Simulation summary

ωB97M-V/C-PCM//B3LYP-D4 predicts that the aqueous cleavage of the Si-H bond of Si(CH3)3-H (a cluster model of hydrogen-rich SiC or SiCO) by F⁻ (3 extra explicit H2O, [etchant] = 1 M, associative pathway) (remark: this method missed its lab check; the change with temperature is unreliable) has a base-10 logarithm of the per-bond Eyring rate in s⁻¹ at 80 °C and an etchant concentration of 1 mol L⁻¹ of -4.1.